Calculated properties

Ca3ZnGa3 (C2/m) by r2SCAN meta-GGA => R at λ = 450 nm 46 %, R at λ = 550 nm 57 %, R at λ = 633 nm 58 %, R at λ = 650 nm 58 %
MgAg4Sn (Cmmm) by r2SCAN meta-GGA => calculated band-gap energy 0.00 eV
La2Rh4BiAs3 (P-4m2) by r2SCAN meta-GGA => Bi quadrupolar coupling constant CQ (absolute value) 550 MHz, highest zero-field quadrupole resonance frequency of the Bi nuclei 91.7 MHz
La4As2PSe (P2/m) by r²SCAN+rVV10 => 400–700 nm absorption cross section per volume of a sphere in water in the small-particle limit 9.7 μm²/μm³, 700–1350 nm absorption cross section per volume of a sphere in water in the small-particle limit 7.4 μm²/μm³
Zr4FePt (I422) by r2SCAN meta-GGA => magnetisation μ0M 0.22 T, spin polarization P at the Fermi energy -22 %
Mg6GaSn (Amm2) by r2SCAN meta-GGA => ε2 at 3 eV excluding the intraband (Drude) term 6.1, ε2 at 5 eV excluding the intraband (Drude) term 1.1
K3Y3TeS8 (R-3m) by r²SCAN+rVV10 => electron occupation of the 3p subshell per sulfur atom 4.9, centroid of the occupied S 3p PDOS (E_VBM = 0) -1.85 eV
CaMg9Al3 (C2/m) by r2SCAN meta-GGA => unscreened Drude plasma energy 4.91 eV, minimum unscreened plasma energy over polarizations 4.50 eV, lowest-energy plasmon 11.67 eV, plasmonic quality factor −ε1/ε2 at 633 nm 1.4, opaque-surface solar absorptance α_sol 19 %, VLT (10 nm film) 19 %
YNiBi (P6_3mc) by HSE06 hybrid DFT => calculated electronic band gap Eg with SOC included 0.00 eV
Mn2AuI8 (C2/m) by r²SCAN+U+rVV10 => net magnetic moment μ 0.82 μB/atom
FrAmI3 (Cmcm) by r²SCAN+rVV10 => electron density-of-states effective mass 0.44 m₀, CB effective density of states at room temperature 7.3e+18 per cm³, CB1–CB2 separation within the CBM spin channel 0.04 eV, ΔE from CBM to opposite-spin CBM 0.62 eV, hole mass 4.9 m₀, m*_DOS,h 5.2 m₀
Ta4Nb5Rh (P4/mmm) by r2SCAN meta-GGA => unscreened Drude plasma energy 6.01 eV, minimum unscreened plasma energy over polarizations 4.43 eV, lowest-energy plasmon 21.48 eV, plasmonic quality factor −ε1/ε2 at 633 nm 0.59, opaque-surface solar absorptance α_sol 31 %, VLT (10 nm film) 25 %
Mg3Al2 (P4_132) by r2SCAN meta-GGA => ε2 at 3 eV excluding the intraband (Drude) term 6.5, ε2 at 5 eV excluding the intraband (Drude) term 1.3
BiInIrO6 (P-31c) by r2SCAN meta-GGA => electron occupation of the 5p subshell per indium atom 0.7, occupied In 5p band centre relative to EF -4.24 eV, electron occupation of the 5d subshell per iridium atom 6.1, occupied Ir 5d band centre relative to EF -5.06 eV, electron occupation of the 2p subshell per oxygen atom 4.9, occupied O 2p band centre relative to EF -3.41 eV
PbYb2Se4 (Pnma) by r²SCAN+rVV10 => magnitude of ms(Yb) with SOC 0.57 μB
KInCr2O8 (R-3) by r2SCAN meta-GGA => Vzz at the K nucleus 0.26 ×10²¹ V/m², ηQ(K) 0.00, K quadrupolar coupling constant CQ (absolute value) 0.373 MHz, highest zero-field quadrupole resonance frequency of the K nuclei 0.186 MHz, Vzz at the In nucleus -0.76 ×10²¹ V/m², ηQ(In) 0.00
Na2MgMn2O6 (C2/m) by r²SCAN+U => opposite-spin valence band edge below the VBM 0.37 eV, E_CBM(opposite spin) − E_CBM 0.88 eV
C22H30N2O12 (P-1) by r²SCAN+rVV10 => C24 3.3 GPa, C25 0.7 GPa, C26 11.4 GPa, C34 -5.4 GPa, C35 -22.2 GPa, C36 0.1 GPa
Ti4AgZn (P4/mmm) by r2SCAN meta-GGA => elastic shear modulus 58.7 GPa, Young modulus 152 GPa, Poisson ratio 0.29, theoretical density 6.09 g cm⁻³, bulk modulus B 122 GPa, universal anisotropy 2.7
Zr2ON2 (P1) by r2SCAN meta-GGA => electron density-of-states effective mass 0.73 m₀, CB effective density of states at room temperature 1.6e+19 per cm³, spacing of the two lowest CBs 0.65 eV, hole mass 1.6 m₀, m*_DOS,h 1.9 m₀, valence band effective density of states Nv at room temperature 6.7e+19 per cm³
CeUH2Br4 (P-6m2) by r²SCAN+rVV10 shifted to the HSE06 gap => calculated onset energy in excess of the band gap Eg 0.17 eV, optical absorption edge at 10 μm⁻¹ (direct transitions only) 3.71 eV, direct absorption coefficient at 589 nm 0.00 per μm, photovoltaic efficiency limit of a 0.5 μm film from direct optical transitions 4.1 %
Sr2PdIn3 (Cm) by r2SCAN meta-GGA => R at λ = 450 nm 54 %, R at λ = 550 nm 59 %, R at λ = 633 nm 60 %, R at λ = 650 nm 58 %
Sc5Ir6Zn (Immm) by r2SCAN meta-GGA => plasma energy ħω_p 4.93 eV, root-mean-square Fermi velocity 6.94 ×10⁵ m/s, resistivity–mean free path product (ρλ) 15.4 ×10⁻¹⁶ Ω m², minimum plasma frequency 4.74 eV, maximum plasma energy ħω_p 5.22 eV, ρλ along the most favorable axis 14.3 ×10⁻¹⁶ Ω m²
LiHf2Al9 (P4/mmm) by r2SCAN meta-GGA => Vzz at the Li nucleus 0.07 ×10²¹ V/m², ηQ(Li) 0.00, Li quadrupolar coupling constant CQ (absolute value) 0.069 MHz, highest zero-field quadrupole resonance frequency of the Li nuclei 0.035 MHz, Vzz at the Hf nucleus -2.78 ×10²¹ V/m², ηQ(Hf) 0.00
Mg3MnSe4 (Pmn2_1) by r²SCAN+rVV10 => net magnetic moment μ 0.00 μB/atom
BaCu3Rh4O12 (Im-3) by r²SCAN+U => Cu–O nearest-neighbor distance 1.95 Å, Rh–O nearest-neighbor distance 2.01 Å, Ba–O nearest-neighbor distance 2.72 Å
LiTl2SrBr5 (Cmc2_1) by r²SCAN+rVV10 => Sr quadrupolar coupling constant CQ (absolute value) 17.3 MHz, highest zero-field quadrupole resonance frequency of the Sr nuclei 2.87 MHz
ScSbTe (Pnma) by r²SCAN+rVV10 => E_above_hull 65 meV atom⁻¹, cohesive energy per atom 4.16 eV atom⁻¹, theoretical density 6.47 g cm⁻³, heat of formation with spin-orbit effects included -0.983 eV atom⁻¹
Si2Se3S (Cm) by r²SCAN+rVV10 shifted to the HSE06 gap => optical absorption edge at 1 μm⁻¹ (direct transitions only) 3.63 eV, calculated onset energy in excess of the band gap Eg 0.73 eV, optical absorption edge at 10 μm⁻¹ (direct transitions only) 4.17 eV, direct absorption coefficient at 589 nm 0.00 per μm, photovoltaic efficiency limit of a 0.5 μm film from direct optical transitions 0.9 %
AlCmO3 (R-3c) by r2SCAN meta-GGA => Al–O nearest-neighbor distance 1.90 Å, nearest-neighbour distance d(Cm–O) 2.37 Å
Ca3NiPd2Pt6 (R-3m) by r2SCAN meta-GGA => Ni–Pt nearest-neighbor distance 2.56 Å, Pd–Pt nearest-neighbor distance 2.72 Å, Ca–Pt nearest-neighbor distance 3.02 Å, Ca–Pd nearest-neighbor distance 3.09 Å
Na4AgPu3S8 (R-3m) by r2SCAN meta-GGA => Pu–S nearest-neighbor distance 2.72 Å, Ag–S nearest-neighbor distance 2.81 Å, Na–S nearest-neighbor distance 2.87 Å